Computed values

CaZr4Zn5 (P4/mmm), (110) surface, 4.7 Å film / HSE06 / E_vac − EF 3.68 eV
Po6Bi2As4Se3 (C2/m, No. 12) / SCAN+rVV10 (remark: doubtful: it includes the strain energy of another functional's geometry) / mixing energy relative to Po2As2Se and Po2Bi2Se in the R-3m structure 28.70 meV atom⁻¹
VCoSi (R-3m, No. 166) / HISS / theoretical min. direct gap 1.243 eV / directionally averaged hole effective mass (harmonic mean) 0.791 m0
(110)-oriented MgRuCoGe surface (F-43m, No. 216), t_film = 6.3 Å / PBEsol / E_vac − EF 4.26 eV
(11-20)-oriented Cu6InSn surface (P-6m2, No. 187), t_film = 13.6 Å / HISS / N(E) within ~0.2 eV of EF 0.262 states/eV per atom
MgVO3 (Cmcm, No. 63) / HSE12s / theoretical band gap 5.01 eV
(100)-oriented Au2In surface (Cmc21, No. 36), t_film = 4.4 Å / r2SCAN (remark: doubtful: it includes the strain energy of another functional's geometry) / surface energy 0.67 J m⁻²
(100)-oriented Y5CS5 surface (C2/m, No. 12), t_film = 5.7 Å / HSE06 / theoretical band gap 0.00 eV
(100)-oriented MnAgZn surface (P4/nmm, No. 129), t_film = 6.9 Å / PBEsol (remark: doubtful) / E_vac − EF 4.07 eV
Mg2SeI2 (R-3m), sheet, 1 layer / optB88-vdW / electron affinity 3.48 eV
Al2PAs (R3), C substituting for P (site 1 of 2), 1 in 8 / HSE06 (remark: doubtful: it includes the strain energy of another functional's geometry) / energy of substitution 2.79 eV
(001)-oriented NbIr surface (Pmma, No. 51), t_film = 4.8 Å / r2SCAN / E_vac − EF 4.28 eV
TlGeI3 (Pnma, No. 62) / GAM / theoretical max. energy gap near EF 2.000 eV / theoretical E_gap (HOMO-LUMO) 2.000 eV
InAlO3 (R3), Si substituting for Al (site 2 of 2), 1 in 8 / BEEF-vdW / theoretical max. energy gap near EF 2.205 eV / theoretical E_gap (HOMO-LUMO) 0.000 eV
MnAlSi (P4/nmm, No. 129) / LDA / N(E) within ~0.2 eV of EF 0.669 states/eV per atom / spin polarization near EF -50.67 % / maximum site-projected spin moment 1.440 μ_B
AgH4WNS4 (I-4, No. 82) / TASK / strong-absorption onset (α = 10 μm⁻¹) 2.452 eV / reflectance (589 nm) 21.84 % / real part of the complex refractive index at 589 nm 2.755 / extinction coefficient k at 589 nm 0.000 / real part of the complex refractive index at 193 nm 1.999 / extinction coefficient k at 193 nm 1.235
Zr3RuZn2 (P-3m1), (10-10) surface, 15.9 Å film / SCAN+rVV10 / E_vac − EF 3.85 eV
BaCu2O2 (I41/amd), Hg substituting for Cu, 1 in 12 / r2SCAN / M_tot per cell 1 μ_B / maximum site-projected spin moment 0.186 μ_B
ZrBrCl (R3m), sheet, 1 layer / rVV10 / energy of cleavage 0.34 J m⁻²
ordered Ba1.5Sr0.5RhH5 (Pmm2, No. 25) / r2SCAN / ΔHf -0.64 eV per atom
HfS2 (R-3m, No. 166) / HSE06+D3 / theoretical min. direct gap 2.952 eV / directionally averaged hole effective mass (harmonic mean) 0.370 m0
SrCaPtLi (Cm, No. 8) / LDA / N(E) within ~0.4 eV of EF 0.557 states/eV per atom
(11-20)-oriented Hf4AuGeN2 surface (P-6m2, No. 187), t_film = 6.4 Å / PBEsol / theoretical band gap 0.00 eV
VAu3 (P4/nmm), (101) surface, 9.1 Å film / LDA / theoretical band gap 0.00 eV
Fe2Co2PtNi (P-3m1), (10-10) surface, 14.0 Å film / r2SCAN / E_vac − EF 4.17 eV
NbMo (P4/nmm), (100) surface, 6.8 Å film / WC / E_vac − EF 4.64 eV
(001)-oriented NbNiAs surface (Pnma, No. 62), t_film = 7.2 Å / SevenNet-l3i5 (machine-learned potential) / surface energy 1.47 J m⁻²
Au6Sn2BiSb3 (Amm2, No. 38) / PET-OMAD-S (machine-learned potential) / highest Γ-point phonon frequency of the simulation cell 142.6 1/cm / mixing energy relative to Au3SnSb2 and Au3SnBi2 in the I4/mmm structure 0.917 meV atom⁻¹
CdZn2STe2 (I-4m2, No. 119), neutral Zn_i center, 30 atoms per supercell, pure elements as reference / r2SCAN+D3(BJ)-ATM (remark: doubtful: it includes the strain energy of another functional's geometry) / defect formation enthalpy ΔHf 1.68 eV
(100)-oriented ScTiN surface (Pnma, No. 62), t_film = 10.6 Å / HSE03 / theoretical band gap 0.00 eV
LaGa2Ge2 (P-3m1, No. 164) / WC / N(E) within ~0.4 eV of EF 0.349 states/eV per atom
In3PSb2 (P-3m1, No. 164) / PBEsol / bulk elastic modulus 62 GPa